Computed values

La3Cr2N6 in No. 139 | PBEsol+DMFT | max. long-lived d moment (PM state) 0.638 Bohr magnetons | largest unscreened (instantaneous) d-shell local moment 1.932 Bohr magnetons | quasiparticle mass renormalization 1.488
SrNi2V2O8 in R-3, neutral Ni vacancy, 52-atom cell | PBEsol+DMFT | max. long-lived d moment (PM state) 1.791 Bohr magnetons | largest unscreened (instantaneous) d-shell local moment 1.858 Bohr magnetons
W3Ni2N in No. 213, neutral N antisite on the Ni site, 24 atoms per supercell | PBEsol+DMFT | max. long-lived d moment (PM state) 0.066 Bohr magnetons | largest unscreened (instantaneous) d-shell local moment 1.060 Bohr magnetons
TaNi4Cu in No. 216, neutral missing Cu atom, 24 atoms per supercell | PBEsol+DMFT | max. long-lived d moment (PM state) 0.077 Bohr magnetons | largest unscreened (instantaneous) d-shell local moment 1.026 Bohr magnetons
MoZnInF6 in No. 149, (11-20) surface, thickness t = 5.5 Å | PBEsol+DMFT | max. long-lived d moment (PM state) 2.858 Bohr magnetons | largest unscreened (instantaneous) d-shell local moment 2.952 Bohr magnetons
Ba5Cr5O14 in No. 164 | PBEsol+DMFT (remark: not the ground state) | max. long-lived d moment (PM state) 2.706 Bohr magnetons | largest unscreened (instantaneous) d-shell local moment 2.908 Bohr magnetons
Ta2Co6B in No. 225, C dopant on a B site, 1/4 substitution | PBEsol+DMFT | max. long-lived d moment (PM state) 0.164 Bohr magnetons | largest unscreened (instantaneous) d-shell local moment 1.430 Bohr magnetons
WMo2Al8 in No. 12 | PBEsol+DMFT | max. long-lived d moment (PM state) 0.037 Bohr magnetons | largest unscreened (instantaneous) d-shell local moment 1.687 Bohr magnetons | quasiparticle mass renormalization 1.055
CuMn2S4 in No. 141, Ge dopant on a Mn site, 1/8 substitution | PBEsol+DMFT | max. long-lived d moment (PM state) 3.407 Bohr magnetons | largest unscreened (instantaneous) d-shell local moment 3.617 Bohr magnetons
MnAl6Si2 in No. 189 | PBEsol+DMFT | max. long-lived d moment (PM state) 0.342 Bohr magnetons | largest unscreened (instantaneous) d-shell local moment 1.867 Bohr magnetons | quasiparticle mass renormalization 1.208
MnNi5Se8 in No. 119, Cr dopant on a Ni site (6-fold site), 1/10 substitution | PBEsol+DMFT | max. long-lived d moment (PM state) 3.433 Bohr magnetons | largest unscreened (instantaneous) d-shell local moment 3.650 Bohr magnetons
TaRh in No. 11, W dopant on a Ta site, 1/16 substitution | PBEsol+DMFT | max. long-lived d moment (PM state) 0.055 Bohr magnetons | largest unscreened (instantaneous) d-shell local moment 1.263 Bohr magnetons
W3VSe8 in No. 187 | PBEsol+DMFT | max. long-lived d moment (PM state) 0.611 Bohr magnetons | largest unscreened (instantaneous) d-shell local moment 1.898 Bohr magnetons
CoPd2 in No. 12 | PBEsol+DMFT | max. long-lived d moment (PM state) 1.779 Bohr magnetons | largest unscreened (instantaneous) d-shell local moment 1.968 Bohr magnetons
IrCoGe4 in No. 123 | PBEsol+DMFT | max. long-lived d moment (PM state) 0.078 Bohr magnetons | largest unscreened (instantaneous) d-shell local moment 1.334 Bohr magnetons | quasiparticle mass renormalization 1.096
KCr5S8 in No. 12, neutral interstitial K, 28 atoms per supercell | PBEsol+DMFT (remark: not the ground state) | max. long-lived d moment (PM state) 3.145 Bohr magnetons | largest unscreened (instantaneous) d-shell local moment 3.358 Bohr magnetons
L12 Ni3In, Ge dopant on an In site, 12.5% Ge doping | PBEsol+DMFT | max. long-lived d moment (PM state) 0.184 Bohr magnetons | largest unscreened (instantaneous) d-shell local moment 1.004 Bohr magnetons
Mn3Si in Fm-3m, Rh substituting for Si, 25% Rh | PBEsol+DMFT (remark: doubtful: the result may owe much to the strain of another method's geometry) | max. long-lived d moment (PM state) 2.849 Bohr magnetons | largest unscreened (instantaneous) d-shell local moment 3.178 Bohr magnetons
BaMo2F8 in Immm | PBEsol+DMFT (remark: not the ground state) | max. long-lived d moment (PM state) 2.877 Bohr magnetons | largest unscreened (instantaneous) d-shell local moment 2.969 Bohr magnetons
Mn5FeC2 in No. 31 | PBEsol+DMFT | max. long-lived d moment (PM state) 0.568 Bohr magnetons | largest unscreened (instantaneous) d-shell local moment 2.054 Bohr magnetons | quasiparticle mass renormalization 1.566
K2TiFeO6 in No. 99, Nb dopant on a Ti site, 1/4 substitution | PBEsol+DMFT | max. long-lived d moment (PM state) 2.667 Bohr magnetons | largest unscreened (instantaneous) d-shell local moment 2.986 Bohr magnetons
FeCo2Ni in No. 160, (11-20) surface, thickness t = 3.7 Å | PBEsol+DMFT | max. long-lived d moment (PM state) 2.649 Bohr magnetons | largest unscreened (instantaneous) d-shell local moment 2.839 Bohr magnetons
ScRuCo2C in No. 123 | PBEsol+DMFT | max. long-lived d moment (PM state) 0.355 Bohr magnetons | largest unscreened (instantaneous) d-shell local moment 1.486 Bohr magnetons | quasiparticle mass renormalization 1.716
Ge2MnSe4 in No. 166 | PBEsol+DMFT | max. long-lived d moment (PM state) 3.875 Bohr magnetons | largest unscreened (instantaneous) d-shell local moment 4.005 Bohr magnetons